formula; system; method; remark; result
B at the Σ5 (210)[001] symmetric tilt grain boundary in fcc Cu; solute in interstitial positions, 1.17 per nm² of boundary area; PBEsol + Landauer transport; "the same calculation in r2SCAN missed its lab check on pure metals' clean boundaries; may not be converged"; "change in specific resistance relative to the clean grain boundary 0.022 fΩ m²; area-normalized resistance 0.161 fΩ m²; mean probability of electron backscattering at the interface 15.7 %; area-normalized Landauer conductance 0.9771 ×10¹⁵ S/m²"
Ti substituting for Si at the (101) twin boundary in C54 TiSi2; 2.49 solute atoms nm⁻², cell setting with a shortest and c longest; PBEsol + Landauer transport; "the same calculation in r2SCAN missed its lab check on pure metals' clean boundaries; may not be converged"; "change in specific resistance relative to the clean grain boundary 1.33 fΩ m²; area-normalized resistance 2.30 fΩ m²; mean probability of electron backscattering at the interface 59.7 %; area-normalized Landauer conductance 0.2590 ×10¹⁵ S/m²"
O_i in the asymmetric Σ23 (40.5°) (5 -14 3)/(-5 -13 6) GB, bcc Mo; 86 sites prescreened with a machine-learned potential, this one at rank 36 from the most stable, 0.66 solute atoms per square nanometre; r2SCAN + Landauer transport; this method missed its lab check on pure metals' clean boundaries; "change in specific resistance relative to the clean grain boundary 0.068 fΩ m²; area-normalized resistance 0.995 fΩ m²; mean electron reflectance with the (5 -14 3) grain as the incident side 55.1 %; mean electron reflectance with the (-5 -13 6) grain as the incident side 54.5 %; area-normalized Landauer conductance 0.5506 ×10¹⁵ S/m²"
Cl solute at the fcc Rh Σ3 (112)[1-10] STGB; substituted for Rh, areal solute concentration 2.83 atoms/nm²; r2SCAN + Landauer transport; "this method missed its lab check on pure metals' clean boundaries; may not be converged"; "change in specific resistance relative to the clean grain boundary 0.125 fΩ m²; area-normalized resistance 0.493 fΩ m²; mean probability of electron backscattering at the interface 53.2 %; area-normalized Landauer conductance 1.081 ×10¹⁵ S/m²"
Mo in the core of a Σ7 (0001) twist GB in hexagonal close-packed Ru; substituted for Ru, areal solute concentration 2.26 atoms/nm²; r2SCAN + Landauer transport; "this method missed its lab check on pure metals' clean boundaries; may not be converged"; "change in specific resistance relative to the clean grain boundary 0.041 fΩ m²; area-normalized resistance 0.668 fΩ m²; mean probability of electron backscattering at the interface 53.0 %; area-normalized Landauer conductance 0.7930 ×10¹⁵ S/m²"
Ta substituting for Ru at the Σ3 (112)[1-10] symmetric tilt grain boundary in CsCl-type RuAl; 1.15 solute atoms per nm²; r2SCAN + Landauer transport; "this method missed its lab check on pure metals' clean boundaries; may not be converged"; "change in specific resistance relative to the clean grain boundary 0.221 fΩ m²; area-normalized resistance 0.876 fΩ m²; mean probability of electron backscattering at the interface 54.4 %; area-normalized Landauer conductance 0.6208 ×10¹⁵ S/m²"
B substituting for Si at the Σ3 (112)[1-10] symmetric tilt grain boundary in fluorite CoSi2; GB solute coverage = 2.89 atoms nm⁻²; r2SCAN + Landauer transport; "this method missed its lab check on pure metals' clean boundaries; may not be converged"; "change in specific resistance relative to the clean grain boundary 0.2 fΩ m²; area-normalized resistance 1.91 fΩ m²; mean probability of electron backscattering at the interface 60.7 %; area-normalized Landauer conductance 0.3187 ×10¹⁵ S/m²"
fcc Ir asymmetric Σ75 grain boundary (3 -4 0)/(2 -11 10) (52.2°) with interstitial O; 132 sites prescreened with a machine-learned potential, this one at rank 68 from the most stable, 0.9 solute atoms per square nanometre; LAK + Landauer transport; the same calculation in r2SCAN missed its lab check on pure metals' clean boundaries; "change in specific resistance relative to the clean grain boundary 0.085 fΩ m²; area-normalized resistance 0.701 fΩ m²; mean electron reflectance with the (3 -4 0) grain as the incident side 58.6 %; mean electron reflectance with the (2 -11 10) grain as the incident side 57.9 %; area-normalized Landauer conductance 0.8310 ×10¹⁵ S/m²"
substitutional Al on Ni sites at the Σ27 (1 -4 1)/(-11 -4 5) asymmetric grain boundary (35.4°) of CsCl-type NiAl; energetically preferred among the arrangements tried, N_antisite/A = 7.66 nm⁻²; LAK + Landauer transport; "the same calculation in r2SCAN missed its lab check on pure metals' clean boundaries; includes any change in the boundary's own structure; may depend on the cell's size"; change in specific resistance relative to the clean grain boundary 0.567 fΩ m²
Cu substituting for Al at the asymmetric 31° grain boundary (-5 -3 4)/(-3 2 1) in θ-CuAl2; energetically preferred among the arrangements tried, N_antisite/A = 7.25 nm⁻²; r2SCAN + Landauer transport; "this method missed its lab check on pure metals' clean boundaries; includes any change in the boundary's own structure; may depend on the cell's size"; change in specific resistance relative to the clean grain boundary 0.337 fΩ m²
bcc-W asymmetric 52.2° Σ75 (3 -4 0)/(2 -11 10) grain boundary with N impurities; energetically lowest configuration sampled, 2.66 solute atoms per square nanometre; LAK + Landauer transport; the same calculation in r2SCAN missed its lab check on pure metals' clean boundaries; "change in specific resistance relative to the clean grain boundary 0.030 fΩ m²; area-normalized resistance 2.04 fΩ m²; mean electron reflectance with the (3 -4 0) grain as the incident side 59.2 %; mean electron reflectance with the (2 -11 10) grain as the incident side 59.0 %; area-normalized Landauer conductance 0.2898 ×10¹⁵ S/m²"
S substituting for Sc at the Σ3 (112)[1-10] symmetric tilt grain boundary in L12 Al3Sc; GB solute coverage = 1.22 atoms nm⁻²; r2SCAN + Landauer transport; "this method missed its lab check on pure metals' clean boundaries; may not be converged"; "change in specific resistance relative to the clean grain boundary 0.18 fΩ m²; area-normalized resistance 1.96 fΩ m²; mean probability of electron backscattering at the interface 52.4 %; area-normalized Landauer conductance 0.2674 ×10¹⁵ S/m²"